The H_i–Li_Al complex in 2H-aluminum nitride (charge 0, spin 1/2, about Cs symmetry, nucleus: Al with 4 N at 1.87 to 1.89 Å, 1.89 Å from the atom with the most spin, mean of 2 alike) was studied in PBEsol on HSE06 geometries, where its ²⁷Al quadrupolar coupling constant equals 2.99 MHz and its net unpaired spin inside the atomic Voronoi polyhedron equals 0.000 electrons.